Computed values

1. O vacancy plus added H and F near the interface between amorphous SiO2 and the amorphous InGaZnO4 beneath it, 1.3 Å into the amorphous InGaZnO4 from interface 1: HISS (remark: one site in one model; a lower structure may be missing; not checked against measurements) binding energy (positive if bound) relative to a free H atom and a free F atom (charge +2 before and after) 8.09 eV, binding energy (positive if bound) relative to a free H atom and a free F atom (Fermi level at the VBM of amorphous InGaZnO4) 8.09 eV, binding energy (positive if bound) relative to a free H atom and a free F atom (Fermi level at mid-gap of amorphous InGaZnO4) 8.09 eV
2. O vacancy plus added H and F near the interface between amorphous Al2O3 and the amorphous InGaZnO4 beneath it, 2.0 Å into the amorphous Al2O3 from interface 1: r²SCAN (remark: one site in one model; a lower structure may be missing; not checked against measurements) binding energy (positive if bound) relative to a free H atom and a free F atom (charge +2 before and after) 8.49 eV, binding energy (positive if bound) relative to a free H atom and a free F atom (Fermi level at the VBM of amorphous InGaZnO4) 8.49 eV, binding energy (positive if bound) relative to a free H atom and a free F atom (Fermi level at mid-gap of amorphous InGaZnO4) 8.49 eV, binding energy (positive if bound) relative to a free H atom and a free F atom (Fermi level at the CBM of amorphous InGaZnO4) 8.49 eV
3. O vacancy plus added H and F near the interface between amorphous HfO2 and the amorphous InGaZn4O7 beneath it, 0.2 Å into the amorphous HfO2 from interface 1: r²SCAN (remark: one site in one model; not checked against measurements) binding energy (positive if bound) relative to a free H atom and a free F atom (charge 0 before and after) 8.84 eV
4. O vacancy plus added H and F near the interface between amorphous HfO2 and the amorphous In3GaZn2O8 beneath it, 0.1 Å into the amorphous HfO2 from interface 1: HSE06 (remark: one site in one model; a lower structure may be missing; not checked against measurements) binding energy (positive if bound) relative to a free H atom and a free F atom (charge +2 before and after) 7.21 eV, binding energy (positive if bound) relative to a free H atom and a free F atom (Fermi level at the VBM of amorphous In3GaZn2O8) 7.21 eV, binding energy (positive if bound) relative to a free H atom and a free F atom (Fermi level at mid-gap of amorphous In3GaZn2O8) 7.21 eV, binding energy (positive if bound) relative to a free H atom and a free F atom (Fermi level at the CBM of amorphous In3GaZn2O8) 7.21 eV